DFT results

With r²SCAN+rVV10, we obtain for K2Sn2S5 (C2/c) a calculated minimum direct energy gap of 2.13 eV.